## Ba2MgTeO6 (#225)
DD-RSH-CAM results
theoretical band gap: 5.56 eV

## LiSrP (#187), biaxial ε∥ = +1.2%, (11-20) plane
CHGNet 0.3.0 (machine-learned potential) results
volume per atom: 23.2 Å3/atom

## Li2BaGeSe2S2 (#42), lattice fixed to that of Li2PbGeSe2S2
GW (G₀W₀@PBEsol) results
theoretical lowest direct band-gap energy E_dir: 3.007 eV

## Zr4RuPd (P4/mmm)
WC results
density of states N(E) averaged over approximately EF ± 0.2 eV: 0.843 states/eV per atom

## TiNbC (#166)
r2SCAN results
c-axis resistivity scaling figure of merit (ρ0λ): 21.94 10⁻¹⁶ Ω m²

## NbRuSi (#107)
PBEsol results
wavenumber of the lowest-lying optical phonon at the Brillouin zone centre (negative if imaginary): 170.2 cm^-1
ρph(300 K) in the ab plane: 37.37 uOhm cm
phonon-limited resistivity along the c axis at room temperature: 52.86 uOhm cm
λ: 0.655
electronic mean free path at room temperature: 3.077 nm

## VFeRhPt (#47)
PET-OMat-S (machine-learned potential) results
volume per atom: 13.5 Å3/atom

## cristobalite-type PNO (#24)
r2SCAN results
lattice parameter along the a axis: 4.446 angstrom
b lattice parameter: 4.773 angstrom
c lattice constant: 7.024 angstrom
mass density: 2.717 g/cm^3
mean nearest-neighbor separation: 1.574 angstrom

## CdAs2 (#98), under 4.5 GPa pressure
GLLB-SC results
theoretical band gap: 0.47 eV
experimental value: CdAs2 (I4122) at ambient pressure: band gap 1.0 eV (approximate value, crystalline)

## Ca2ScWS3O3 (P1)
PBEsol results
remark: doubtful: a missing or small moment may come from starting with too little spin, or none
density of states N(E) averaged over approximately EF ± 0.2 eV: 0.303 states/eV per atom

## LaPdP (#109)
PET-OMat-S (machine-learned potential) results
volume per atom: 21.4 Å3/atom

## Cd3SeTe2 (#186)
r2SCAN results
volume per atom: 33.1 Å3/atom